DFT results

Formula, Space group, System, Functional, Remark, Result
(010)-oriented ZnAlON surface, Pca2_1, -, r2SCAN, -, surface energy per unit area 1.1 J/m^2
Tl2DyCl5, Pnma, -, r2SCAN+rVV10, 4f moments left out, net spin moment 0.0 μ_B/atom
HgBeSe2, I-42d, -, HSE06, -, net spin moment 0.0 μ_B/atom
Sc3InS6, R3, -, HSE06, -, formation energy from the elements -1.7 eV per atom
HfTiN, Cmmm, -, isotropic Eliashberg theory in r2SCAN, -, superconducting transition temperature from isotropic Eliashberg theory 0.6 K
Sr4Nb25O40, P2/m, -, r2SCAN, -, compression modulus 186 GPa
TaVC, P3m1, -, r2SCAN, -, spectral width of the hyperbolic region 0.00 eV; C* value in CIELAB colour space 1; lightness in CIE L*a*b* colour space 77; a* (CIE 1976 L*a*b*) -1; b* 1; lowest plasma energy Ep over electric-field directions 2.85 eV
HfZrN, Pmn2_1, -, r2SCAN, -, red-green coordinate a* minus yellow-blue coordinate b* 5.8
ZnIn2GeP4, I-42m, -, HSE06, -, "HSE06 Fermi surface complexity factor for electrons 2.1; HSE06 electron effective mass along the lightest direction 0.21 m_e; HSE06 conduction-band effective mass in the heavy-mass direction 0.26 m_e; min[E_CB2(k) − E_CB1(k)] for k near the CBM (HSE06) 0.45 eV; assured Fermi surface complexity factor for electrons from HSE06 0.9; assured m*_DOS,e (HSE06) 0.14 m_e"
Sr2TaNb4O9, P4/mmm, -, r2SCAN, -, formation energy from the elements -2.8 eV per atom
InSnBi, I4_1md, -, r2SCAN+rVV10, -, ρλ 102.4 10⁻¹⁶ Ω m²; resistivity–mean free path product along the most favorable axis 99.5 10⁻¹⁶ Ω m²; ρλ figure of merit along the least favorable axis 108.8 10⁻¹⁶ Ω m²; current spin polarisation (positive for majority spin) 0.00 %
BaAlSi5O2N7, P1, -, HSE06, -, computed smallest direct gap 5.76 eV; computed band gap in the presence of spin-orbit coupling 5.28 eV; ρ_calc 3.69 g/cc; energy above the convex hull of competing phases -7 meV/atom
gallium(II) sulfide (GaS), R-3m, -, r2SCAN+rVV10, -, "lattice contribution to the thermal conductivity at 300 K, maximized over direction (Boltzmann equation, r2SCAN functional) 33.02 W/(m·K)"
Zr7N8, C2/m, -, r2SCAN+rVV10, -, energy width ΔE of the transparent range above the lowest plasmon resonance 0.00 eV; spectral width of the hyperbolic region 0.00 eV; C* value in CIELAB colour space 46; lightness in CIE L*a*b* colour space 67; a* (CIE 1976 L*a*b*) 20; b* 41
Ga2SnTe, I-42d, "gap: HSE06, wavelength: 193, thickness: 500", "r2SCAN+rVV10 with independent particles and HSE06's gap, where absorption reaches 1 per μm", -, E(α = 1 μm⁻¹) 0.81 eV
yttrium monosulfide (YS), Pm-3m, -, r2SCAN, -, net spin moment 0.3 μ_B/atom